DFT results

compound & space group & functional & enthalpy of formation [eV per atom] \\
\hline
MgCaP$_{2}$Se$_{6}$ & R3 & r2SCAN+rVV10 & -0.87 \\